Calculated properties

According to harmonic transition-state theory on RPBE//rev-vdW-DF2, the reaction Hf(CH3)2Cp2* → Hf(CH3)Cp2* + CH3* on Hf/N-terminated HfN(100) has a base-10 logarithm of the per-site reverse rate constant in s⁻¹ at 300 °C and unit coverages of 3.4 and a log10 of the reactive sticking coefficient at 300 °C of -17.3. At the HSE06+D3(BJ) level, V_O near the a-SiO₂/1L-MoS₂ interface (6.5 Å from interface 2 in a-SiO₂, coordinated by 2 Si) (remark: one site in one model) shows an integrated spin density in charge state 0 of 0.00 μB and a shortest distance between Si atoms on opposite sides of the vacancy, charge state 0 of 2.36 Å. At the r2SCAN-D4/SMD//B3LYP-D4 with no outer waters and a literature proton hydration energy level, the aqueous equilibrium [Ru(CH3N5)2(OH)2(H2O)2]⁺ ⇌ [Ru(CH2N5)(CH3N5)(OH)2(H2O)2] + H⁺ (ligand, in any protonation state: 5-aminotetrazolate) (remark: the same calculation in ωB97M-V/SMD missed its lab check; the method's mean absolute error on like measurements is 4.0 log units) shows an acid ionization constant (pK_a) at 25 °C of 5.1. At the PBEsol level, the band of the antisymmetric C-H stretch of CH3 bonded to C (12 modes per cell) at the reacting site after the step N-H* + Mo(NtBu)2(NMe2)2 → N-Mo(NtBu)2(NMe2)* + HNMe2 on (0001) face of beta-Si₃N₄ carrying 6.0 NH₂ sites and 6.0 NH sites per nm² (supercell cross-section 1.5 nm²) (remark: not checked against measurements; the product may have lower forms; rough, from few k-points) shows an IR intensity per cell summed over both in-plane directions of 180 km/mol. According to binary-encounter-Bethe (BEB) theory on G0W0 levels//ωB97X-D3(BJ), gaseous LaCl3(PH3) (name: trichloro(phosphine)lanthanum) (remark: not checked against measurements) has an electron-impact TICS at 100 eV of 19.9 Å², an electron-impact TICS at 200 eV of 15.0 Å², an electron-impact TICS at 500 eV of 8.48 Å² and an electron-impact TICS at 1000 eV of 5.05 Å². According to r2SCAN+rVV10, a polar Pca2_1 Hf₀.₅Zr₀.₅O₂(001) slab between the (110) faces of two tungsten electrodes shorted together (8 cation planes thick, ordered alloy, bcc W strained to fit the film, abrupt single-domain model, polarization counted from cubic fluorite, with Pt in place of the metal of the electrode's first plane at its top interface, at the bottom electrode) (remark: this method missed its lab check; an electrode reconstructed; includes any change in the interface's bonding) has a ferroelectric modulation of the electron barrier height (polarisation away from minus towards the electrode) of -0.32 eV and an effective screening length of -0.023 Å. At the r2SCAN+rVV10 level, an α-In2Se3-type monolayer of Al2S2Se (S-Al-S-Al-Se from the bottom) (the polar form is the one with its fourfold metal below, uniform polarization reversal at fixed lattice) (remark: not checked against measurements) shows a ferroelectric switching barrier from the polar form of 217.13 meV per 5-atom cell and a back-switching barrier from the reversed form of 158.49 meV per 5-atom cell. According to B3LYP-D4/C-PCM, the intermediate in the aqueous oxidation of the Si-H bond of Si(SiH3)2F-H (a cluster model of silicon) by ClO⁻ (3 further explicit waters, etchant at 1 mol/L, multistep oxidation; at this point: adduct) has a Si–H(leaving group) distance of 1.487 Å, a new Si–O bond length of 1.941 Å and a ∠(new ligand–central atom–leaving group) of 88 deg.